First-principles data

We ran r2SCAN+rVV10 on Ti₄NiCu (space group P4/mmm, No. 123) and found that its volume is 14.7 Å³ per atom.

We ran WC on Cu4Zn2SnPbS8 (space group Pm) and found that its volume is 20.0 Å³ per atom.

When Ba₄Sr₈Mg₃In (space group I4mm, No. 107) is calculated with DFT (PBEsol), the volume is 45.2 Å³ per atom.

We ran PET-OMat-S (machine-learned potential) on Hf₂Si (space group I4/mcm, No. 140) and found that its volume is 18.7 Å³ per atom.

We ran DFT (PBEsol) on YGaAlN₃ (space group Imm2, No. 44) and found that its volume is 13.0 Å³ per atom.

When In₄GeS₃ (space group Pmmn, No. 59) is calculated with r2SCAN meta-GGA, the volume is 26.0 Å³ per atom.

We ran SevenNet-0+D3(BJ) (machine-learned potential) on Gd3CuO6 (space group P-1) and found that its volume is 13.1 Å³ per atom.

We ran DFT (PBEsol) on Cu₃Ni₃Sn₂ (space group Pm, No. 6) and found that its volume is 13.0 Å³ per atom.